| Formula | Space group | Functional | Result |
|---|---|---|---|
| Ba2ZnSbTe5 | Cmc2_1 | r²SCAN+rVV10 | d_NN(Zn–Te) 2.54 Å; d_NN(Sb–Te) 2.89 Å; d_NN(Ba–Te) 3.43 Å |
| Lu2GeO5 | P2_1/c | r2SCAN | d_NN(Ge–O) 1.73 Å; d_NN(Lu–O) 2.18 Å |
| Rb3USn2S6 | C2/m | r²SCAN+rVV10 | d_NN(U–S) 2.65 Å; d_NN(Sn–S) 2.89 Å; d_NN(Rb–S) 3.26 Å |
| CuZnF4 | I-4 | r2SCAN | d_NN(Cu–F) 1.88 Å; d_NN(Zn–F) 1.91 Å |